First-principles data

Na on Sr's site in Sr2GeO4 in I4/mmm was studied in the study of a defect (r²SCAN, against HSE06's band edges, with one trapped carrier's self-interaction removed), where its dopant's formation energy in mid-gap equals 0.31 eV. Within the study of a defect (r²SCAN+rVV10, against HSE06's band edges, with one trapped carrier's self-interaction removed), Ge on As's site in Bi7As9O24 in P1 is found to have a dopant's formation energy in mid-gap of 1.58 eV.